Task: estimate the HSE06 on r2SCAN+rVV10 geometries result for a free-standing HfO₂ slab (parent phase: cubic Fm-3m, orientation: (111), cation layers: 3) (clean slab with symmetry constraints) (remark: this method missed its lab check; keeps its phase only while its symmetry is held; the k-mesh can miss a band edge).
Answer: ionisation potential from the bulk valence band maximum averaged over the two faces 7.80 eV

Task: estimate the HSE06 on r2SCAN+rVV10 geometries result for a free-standing (011) film of 3 cation layers cut from non-polar orthorhombic (Pbcn) Hf0.5Zr0.5O2 (indexed on a 4.9 × 5.7 × 5.2 Å cell, Hf and Zr in alternate planes, bare) (remark: this method missed its lab check; it may have no barrier to the lower form; only metastable; the k-mesh can miss a band edge).
Answer: bulk-referenced ionization potential on the side with the higher vacuum level 7.87 eV and IP (bulk VBM, lower-vacuum-level side) 7.42 eV

Task: estimate the one-shot HSE06 on r2SCAN+rVV10 orbitals and geometries result for a freestanding ZrO₂ membrane with (011) faces and 8 cation layers, derived from the polar oIII polymorph (Pca2_1) (c as the polar axis, uptake of 3 H₂O per surface plus transfer of 1 H⁺ from the positive to the negative surface, cell area 38 Å²) (remark: this method missed its lab check; some molecules are loosely bound and turn easily; sensitive to the arrangement of H; the k-mesh can miss a band edge).
Answer: E_vac − E_VBM(bulk) at the positive polar surface 7.24 eV and ionisation energy from the bulk band edge (polarisation's negative face) 7.45 eV

Task: estimate the r2SCAN+rVV10 result for a free-standing (001) film of 6 cation layers cut from θ (C2/m) Al2O3 (indexed on a 11.8 × 2.9 × 5.6 Å cell, 2×1 cell, with 2 NH3 taken up on each face per 34 Å² cell) (remark: not checked against measurements; sensitive to the arrangement of H; the k-mesh can miss a band edge).
Answer: average ionization potential of the two surfaces 5.28 eV, electron affinity averaged over both surfaces 0.73 eV and calculated electronic band gap (counting any surface states) 4.56 eV

Q: What does one-shot HSE06 on r2SCAN+rVV10 orbitals and geometries give for a free-standing (100) film of 6 cation layers cut from β (C2/m) Ga2O3 (indexed on a 12.2 × 3.0 × 5.8 Å cell, 2×1 cell, with 4 H2O taken up on each face per 35 Å² cell) (remark: not checked against measurements; some molecules are loosely bound and turn easily; sensitive to the arrangement of H; the k-mesh can miss a band edge)?
A: The average ionization potential of the two surfaces is 7.58 eV, the electron affinity averaged over both surfaces is 3.25 eV and the calculated electronic band gap (counting any surface states) is 4.32 eV.

Q: What does one-shot HSE06 on r2SCAN+rVV10 orbitals and geometries give for a free-standing (001) film of 6 cation layers cut from monoclinic (P21/c) HfO2 (2×1 cell, bare, doped with 1 La for Hf and 1 interstitial H per 53 Å² cell, dopants in the middle layers) (remark: not checked against measurements; the k-mesh can miss a band edge)?
A: The higher of the two faces' vacuum levels minus the valence band edge energy is 8.19 eV, the ionization potential (IP) at the face with the lower vacuum level is 7.97 eV, the higher-vacuum-level-side electron affinity is 2.91 eV, the EEA on the low-vacuum-level side of the slab is 2.68 eV and the calculated electronic band gap (counting any surface states) is 5.28 eV.

Q: What does one-shot HSE06 on r2SCAN+rVV10 orbitals and geometries give for an isolated TiO₂(101) slab of 4 cation layers cleaved from bulk anatase (I41/amd) (2×1 supercell, 2 × (O adsorbed as peroxide) per 39 Å² cell on each surface) (remark: not checked against measurements; the k-mesh can miss a band edge)?
A: The average ionization potential of the two surfaces is 8.11 eV.

Task: estimate the r2SCAN+rVV10 result for a free-standing (110) film of 7 cation layers cut from zinc blende (F-43m) GaN (indexed on a 4.5 × 4.5 × 4.5 Å cell, bare) (remark: the same calculation in HSE06 missed its lab check; the k-mesh can miss a band edge).
Answer: ionisation potential from the bulk valence band maximum averaged over the two faces 6.17 eV

Q: What does one-shot HSE06 on r2SCAN+rVV10 orbitals and geometries give for a freestanding HfO₂ membrane with (100) faces and 6 cation layers, derived from the polar oIII polymorph (Pca2_1) (polar axis c, 1×2 cell, bare, doped with 1 Ti for Hf per 51 Å² cell, dopants in the outermost cation layer) (remark: not checked against measurements; the k-mesh can miss a band edge)?
A: The ionization potential (IP) at the face nearest the dopants is 9.24 eV, the ionization energy at the surface far from the dopants is 8.41 eV, the electron affinity χ on the dopant side is 3.73 eV, the χ (surface far from the dopants) is 2.90 eV and the calculated electronic band gap (counting any surface states) is 5.51 eV.

Q: What does one-shot HSE06 on r2SCAN+rVV10 orbitals and geometries give for a freestanding (0001)-oriented film of wurtzite AlN (P63mc, 10 cation layers thick) (2×2 slab, F⁻ on the positive side and H⁺ on the negative side, each at a coverage of 3 per 33 Å²) (remark: not checked against measurements; sensitive to the arrangement of H; the k-mesh can miss a band edge)?
A: The ionization energy I at the face with positive polarization charge is 9.92 eV, the E_vac − E_VBM at the negative polar surface is 3.41 eV, the depth of the conduction band minimum below the vacuum level of the positive polar face is 7.33 eV, the electron affinity E_vac − EC on the side with negative bound polarization charge is 0.81 eV and the calculated electronic band gap (counting any surface states) is 2.60 eV.